Calculated properties

Within DFT (PBE), rhombohedral MgTiWB6 [R3m] is found to have a formation energy per atom of -0.57 eV atom⁻¹.
NpCoB4 [Pbam] (no spin) was studied in r2SCAN meta-GGA, where its formation energy per atom equals -0.32 eV atom⁻¹.
orthorhombic CuCdO2Br [Cmcm] was studied in r2SCAN+rVV10, where its net magnetic moment μ equals 0.00 Bohr magnetons per atom.
Within r2SCAN meta-GGA, cubic Ba2YPaO6 [Fm-3m] is found to have a formation energy per atom of -3.61 eV atom⁻¹.
Within r2SCAN meta-GGA, tetragonal CsGa4As3Se2 [P-4m2] is found to have an average volume per atom of 25.6 Å3/atom.
Within r2SCAN+rVV10, Li3BaCuSe3 [R3m] is found to have a crystallographic density D_x of 4.47 g cm⁻³, an energy relative to competing phases of 48 meV atom⁻¹ and a cohesive energy (E_coh) of 3.80 eV atom⁻¹.
Within r2SCAN meta-GGA, monoclinic LaFe3CoB4 [Pc] is found to have a formation energy per atom of -0.28 eV atom⁻¹.
Within r2SCAN meta-GGA, tetragonal NaAgCu2Se2 [P4/nmm] is found to have a net magnetic moment μ of 0.00 Bohr magnetons per atom.
Within HSE06 hybrid DFT, tetragonal Na2GeVO5 [P4/nmm] is found to have a calculated minimum direct band gap of 3.84 eV and a crystallographic density D_x of 3.69 g cm⁻³.
CuAu-ordered CuAlSe2 [P-4m2] was studied in r2SCAN meta-GGA, where its formation energy per atom equals -0.74 eV atom⁻¹.
orthorhombic Eu2SiO4 [C222_1] was studied in r2SCAN meta-GGA, where its formation energy per atom equals -3.17 eV atom⁻¹.
tetragonal MnFeTe2 [P-4m2] was studied in r2SCAN meta-GGA, where its average volume per atom equals 28.4 Å3/atom.